## (11-20) MnNiF6 surface (space group R-3), t_film = 4.9 Å
HISS results
net moment: 0.62 μB per atom